r2SCAN+rVV10 predicts that (Nd, Al) co-substituted perovskite BaTiO3 (4 Nd on Ba sites and 4 Al on Ti sites per 8 formula units) (one special quasirandom structure, stress-free) (remark: not checked against measurements) has a ΔE vs. 0.5 BaTiO3 (perovskite) + 0.5 NdAlO3 (perovskite) of 257.5 meV per formula unit.